Simulation summary

The band of the Si-O stretch of OH bonded to Si (the higher in wavenumber of 2 such; 2 modes per cell) at the reacting site before the step O-H* + O-Hf(C5H5)(NMe2)2* → (O)2Hf(C5H5)(NMe2)* + HNMe2 (earlier: HfCp(NMe2)3 binds at O-H and loses NMe2 as HNMe2) on amorphous SiO2 surface carrying 4.1 × 10¹⁴ OH/cm² (cell area 1.5 nm²) was studied in PBEsol (remark: not checked against measurements; one small patch, and a learned potential made the glass), where its IR intensity per cell from the dynamic dipole normal to the surface equals 270 km/mol. Within HSE06 on r2SCAN geometries, an O atom (neighbours Ga at 1.84 Å (which has 4 O), Ga at 1.88 Å (3 O), Ga at 2.12 Å (5 O); 2.75 Å from the defect) at an O vacancy with one H 2.2 Å away (charge 0; as H on metal; the missing O was bonded to 3 Ga; the metals nearest to the vacant site are Ga at 1.6 Å, Ga at 1.7 Å, Ga at 2.4 Å, Ga at 3.7 Å and Ga at 3.7 Å) in amorphous mixed oxide of indium, gallium and zinc in the atomic proportions 1:4:1 (remark: not checked against measurements; a learned potential made the glass; this form is never the stable one in HSE06) is found to have a Fermi contact coupling A_iso of ¹⁷O of -30.3 MHz, a smallest-magnitude principal value of the ¹⁷O hyperfine tensor of -20.5 MHz, a ¹⁷O HFC tensor principal value of intermediate magnitude of -20.8 MHz and a principal ¹⁷O HFCC (largest in magnitude) of -49.5 MHz. Within rev-vdW-DF2//r2SCAN+rVV10, SiH2Cl2 on unpassivated NiO(100) (intact molecule, surface coverage 0.73 nm^-2) (remark: not checked against measurements; no Hubbard U) is found to have an adsorption energy E_ads (negative = exothermic) of -1.51 eV. The N self-interstitial paired with an Y-on-Al substitution in wurtzite AlN (charge state +1, total spin 1, approximate point group C1) was studied in PBEsol on HSE06 geometries, where its summed spin population Σρ(Al) equals 0.15 electrons, its summed spin population Σρ(N) equals 1.79 electrons and its summed spin population Σρ(Y) equals 0.06 electrons. Within rev-vdW-DF2, Al(C₂H₅)Cl₂* dissociation to AlCl₂* + C₂H₅* on Ni₂Al₃(101̄1)-Al (remark: this method puts whole depositions too far uphill) is found to have a surface reaction energy ΔE, each adsorbate in its own cell of 0.24 eV. An O atom (neighbours Ga at 1.83 Å (which has 4 O), Zn at 2.03 Å (4 O), In at 2.10 Å (6 O)) in amorphous mixed oxide of indium, gallium and zinc in the atomic proportions 1:3:6 (defect-free, melt-quenched sample 7, broadened by 1 eV, energy scale aligned to the experimental peak of ZnO) was studied in LAK with a full core hole on r2SCAN geometries (remark: not checked against measurements; a learned potential made the glass), where its X-ray absorption cross-section σ at O K-edge peak 1 of 3 equals 1.19 Mb, its absolute height of the 2nd of 3 peaks in the oxygen K-edge absorption spectrum equals 0.97 Mb and its O K-edge XANES intensity at the top of peak 3 of 3 (as a cross section) equals 0.37 Mb. Within r2SCAN, an O atom (bonded to 4 In; 2.98 Å from the defect) at an O vacancy (charge 0; the missing O was bonded to 4 In; nearest metals In at 1.8 Å, In at 2.0 Å, In at 2.4 Å, In at 2.6 Å and In at 3.3 Å) in In-Ga-O in the amorphous phase (In:Ga at. ratio 3:1) (remark: not checked against measurements; a learned potential made the glass; it may ionize in a larger cell; with the core hole its sign may differ) is found to have an O 1s binding energy shift in the initial-state approximation, relative to the O mean in the pristine film of -0.21 eV and a change in the atom's initial-state O 1s binding energy on introducing the defect of 0.10 eV. Within r2SCAN+rVV10 on rev-vdW-DF2 geometries, an ordered monolayer of the thiol C4H10S (R-SH → RS* + H*, R = butyl, H* on a surface anion) on uncoated rutile-phase GeO2(110) (grafting density 4.2 molecules/nm², 3 per simulation cell) (remark: this kind of calculation missed its lab check; sensitive to the slab's thickness; such changes were mostly too negative; not every molecule is bonded to the surface; protons moved, so the layer isn't quite the equation's product) is found to have a vacuum level shift ΔE_vac on coating, excluding band bending of -1.63 eV. Y replacing Hf near the interface of an amorphous HfO2 layer on amorphous InGaZn4O7 (5-coordinated site (all O) in amorphous HfO2, 0.7 Å away from interface 1) was studied in r2SCAN (remark: one site in one model; involves a charge at which the stack's own anions bond to each other; the same calculation in HSE06 missed its lab check), where its (+1/-1) charge transition level above the VBM of amorphous InGaZn4O7 equals 0.70 eV. Within rev-vdW-DF2, the band of the Ge-H stretch of GeH bonded to Ge and two Si (one mode per cell) at the reacting site after the step O-H* + Hf(NMe2)4 → O-Hf(NMe2)3* + HNMe2 on Si0.5Ge0.5(100) surface with OH on the dimer Si and H on the dimer Ge, in a zigzag pattern along each row (cell area 1.2 nm²) (remark: one random arrangement of the alloy; the product may have lower forms) is found to have a harmonic vibrational frequency of 1926 cm⁻¹. Within r2SCAN, an O atom (bonded to 2 In and 2 Zn; 3.90 Å from the defect) at an O vacancy holding one H (charge -1; as H on metal; the missing O was bonded to 1 In and 2 Ga; nearest metals Ga at 1.6 Å, In at 1.7 Å, Ga at 2.1 Å, In at 3.5 Å and In at 3.6 Å) in amorphous In-Ga-Zn oxide (In:Ga:Zn = 4:1:1) (remark: not checked against measurements; a learned potential made the glass; it may ionize in a larger cell; metals trap two of the electrons, and in HSE06 such forms are almost never as stable as charge +1; without the cell's charged background, about 0.2 eV higher per unit of positive charge; with the core hole its sign may differ) is found to have an O 1s binding energy shift in the initial-state approximation, relative to the O mean in the pristine film of 0.11 eV and a change in the atom's initial-state O 1s binding energy on introducing the defect of -0.02 eV. Within r2SCAN, Sr/Ta co-substituted Pca2₁ ZrO2 (Sr on 6.25% of cation sites, Ta on 12.5% of cation sites) (zero stress, one Zr26Ta4Sr2O64 SQS supercell, coherent switching path through the t-phase) (remark: not checked against measurements; probably an upper bound; the tetragonal structure is distorted) is found to have a polarization switching barrier of 33.1 meV per formula unit. Within binary-encounter-Bethe (BEB) theory on G0W0 levels//ωB97X-D3(BJ), gaseous V(O)Me (name: methyloxovanadium) (remark: not checked against measurements) is found to have a Maxwellian EII rate coefficient at kT_e = 2 eV of 3.8e-16 m³/s, a Maxwellian EII rate coefficient at kT_e = 3 eV of 2.6e-15 m³/s, a Maxwellian EII rate coefficient at kT_e = 5 eV of 1.5e-14 m³/s and a Maxwellian EII rate coefficient at kT_e = 10 eV of 7.1e-14 m³/s. Within HSE06 at r2SCAN's lattice, a B-on-C substitution paired with an Al-on-Si substitution in 4H-SiC (P63mc) (4H polytype, charge state +4, C_3v symmetry) is found to have a ⟨d(B–C)⟩ over 4 C neighbors of the defect B of 1.759 angstrom. Within a mean-field microkinetic model on r2SCAN+rVV10//rev-vdW-DF2 (worse than guessing on published processes), thermal atomic layer deposition of NiSi on the Ni/Si-terminated NiSi(010) surface (axes b < a < c) using NiCl2, followed by SiH4 and then H2 (doses: 10 Pa for 2 s then 100 Pa for 10 s then 100 Pa for 10 s, with 5 s purges) (remark: this model missed its lab check; growth may be false or begin too cold, as the functionals may put it too far downhill; growth from the precursor alone may be false; some by-products' volatility is assumed; saturation is unsure, as dense layers rebuild the surface; a dose's limit may be the assumed depth at some temperatures) is found to have an ALD window lower temperature limit, 50–400 °C scan of 50 °C and an atomic layer deposition window, upper temperature (scanned 50–400 °C) of 50 °C. Within rev-vdW-DF2, Ni(111) with adsorbed WCl5 and no other surface species or termination layer (intact molecule, surface coverage 1.20 nm^-2) (remark: the same calculation in r2SCAN+rVV10 missed its lab check) is found to have an adsorption energy E_ads (negative = exothermic) of -3.53 eV.